optB88-vdW//rev-vdW-DF2 predicts that CHCCHC adsorbed on the (010) surface of NiSi with mixed Ni/Si termination (lattice parameters b < a < c) (remark: the same calculation in rev-vdW-DF2 missed its lab check; the surface itself rearranges) has a formation energy with CH4(g) and H2(g) as reference states of 5.34 eV.
PBEsol gives a 2-atom Ru cluster on CH3-terminated Si(111), with one CH3 per top-layer Si atom (lowest-energy structure found, unreacted with the surface) (remark: the same calculation in r2SCAN+rVV10 missed its lab check; may include a change of the surface itself; an atom lies within the surface; includes the cost of raising sunken adatoms to the surface; a much lower form may have been missed; rests on an intact structure that is metastable against reacting with the surface; the flat form isn't level) a −E_form per atom of the adsorbed cluster, relative to isolated adatoms (positive = stable) of -3.85 eV and an energy to remove one atom from the cluster as an isolated adatom of -7.69 eV.
HSE06+rVV10 on r2SCAN+rVV10 geometries gives single Cr atom on freestanding 1T-HfSe2 monolayer with one Se vacancy in the top Se layer (remark: not checked against measurements; may not be converged; assumes that the spin changes freely) a penetration barrier from above, relative to the landing site of 1.50 eV and a ΔE‡ for upward passage through the sheet, relative to the landing site on the lower face of 0.65 eV.
LAK on r2SCAN geometries gives an O atom (bonded to 1 Ga and 2 Zn; 2.93 Å from the defect) at an O vacancy (charge +2; the missing O was bonded to 2 In and 1 Ga; nearest metals In at 2.1 Å, In at 2.3 Å, Ga at 2.7 Å, Ga at 3.3 Å and Ga at 3.9 Å) in InGaZnO4 in a low-density amorphous state at 4.75 g/cm³ (remark: such values missed their lab check; a learned potential made the glass) a ¹⁷O C_Q of 4.03 MHz.